DFT results

According to DD-PBE0 on HSE06 geometries, F at an interstitial site neighboring a lattice vacancy in silicon-I (charge 0, spin 1/2, about Cs symmetry, nucleus: Si with 4 Si at 2.34 to 2.37 Å, 6.06 Å from the atom with the most spin, mean of 2 alike) has a net spin within the atom's Voronoi cell of 0.017 electrons. At the HSE06 level, a substitutional N impurity at the O site in monoclinic hafnium oxide (charge +2, spin 1/2, on the O site with 3 Hf at a mean 2.08 Å, about C1 symmetry, nucleus: Hf with 7 O at 2.03 to 2.26 Å, 3.09 Å from the atom with the most spin) shows a net spin within the atom's Voronoi cell of 0.010 electrons, a local s-channel spin population (PAW-sphere projection) of 0.001 electrons, a N_p↑ − N_p↓ in the atom's PAW sphere of 0.001 electrons and a d-projected spin magnetization within the atom's PAW sphere of 0.007 electrons.